Simulation summary

We ran PET-MAD-S 1.6 (machine-learned potential) on CaIn$_{2}$O$_{4}$ [Fd-3m] and found that its Hill shear modulus is 41.62 GPa, its Hill Young's modulus E$_{H}$ is 113.2 GPa, its elastic stiffness c11 is 166.4 GPa, its elastic stiffness c12 is 119.1 GPa, its elastic stiffness c44 is 60.77 GPa and its VRH Poisson's ratio is 0.360.
When Ca$_{2}$PdO$_{4}$ [Cmmm] is calculated with PBEsol, the Hill shear modulus is 55.16 GPa, the Hill Young's modulus E$_{H}$ is 140.7 GPa, the VRH Poisson's ratio is 0.276, the longitudinal sound speed in the polycrystalline material is 6.506 km/s and the transverse sound velocity v$_{t}$ of the polycrystalline aggregate is 3.622 km/s.
When B2Al4P3As3 [P3m1] is calculated with PBEsol, the Hill shear modulus is 47.20 GPa, the Hill Young's modulus E$_{H}$ is 120.3 GPa, the elastic stiffness c11 is 145.1 GPa, the elastic stiffness c12 is 53.56 GPa and the elastic stiffness c13 is 45.03 GPa.
When zinc-blende MgSe [F-43m] (at 0.5 GPa) is calculated with PET-OMAD-S (machine-learned potential), the Hill shear modulus is 11.18 GPa, the Hill Young's modulus E$_{H}$ is 31.05 GPa, the elastic stiffness c11 is 54.44 GPa, the elastic stiffness c12 is 42.62 GPa, the elastic stiffness c44 is 17.10 GPa and the VRH Poisson's ratio is 0.389.